DFT-PBEsol gives V$_\text{Mg}^{×}$ in Rh$_{2}$MgSi in Fm$\bar{3}$m, no. 225 (32-atom cell) an electronic density of states near the Fermi level (within about 0.4 eV) of 0.250 states/eV per atom.